DFT results

| Compound | Space group | Method | Result |
|---|---|---|---|
| Zn3Fe2(SeO3)6 | P21/c | r2SCAN+U | elastic stiffness constant C46 -2.3 GPa |
| PtLaSi | I4₁md | r2SCAN meta-GGA | elastic stiffness constant C11 163 GPa; elastic stiffness constant C12 77.7 GPa; elastic stiffness constant C13 90.7 GPa; elastic stiffness constant C33 196 GPa; elastic stiffness constant C44 34.6 GPa; elastic stiffness constant C66 40.9 GPa |
| SnAgLaCa | F4̄3m | r2SCAN meta-GGA | elastic stiffness constant C11 80.3 GPa; elastic stiffness constant C12 36.0 GPa; elastic stiffness constant C44 28.6 GPa |
| Sc₂SrTe₄ | Cmcm | r2SCAN+rVV10 | elastic stiffness constant C44 16.2 GPa; elastic stiffness constant C55 27.3 GPa; elastic stiffness constant C66 38.4 GPa |
| Sn₂Au₄Sr₃ | C2/m | r2SCAN meta-GGA | elastic stiffness constant C46 -7.2 GPa |
| Ni2PdSe4 | P-1 | r2SCAN meta-GGA | elastic stiffness constant C45 -1.9 GPa; elastic stiffness constant C46 1.5 GPa; elastic stiffness constant C56 -1.8 GPa |
| GaNi₂Sc₂ | C2/c | r2SCAN meta-GGA | elastic stiffness constant C46 4.0 GPa |
| NbMnMg₂O₆ | P1 | r2SCAN+U | elastic stiffness constant C11 316 GPa; elastic stiffness constant C12 130 GPa; elastic stiffness constant C13 109 GPa; elastic stiffness constant C22 272 GPa; elastic stiffness constant C23 97.9 GPa; elastic stiffness constant C33 276 GPa |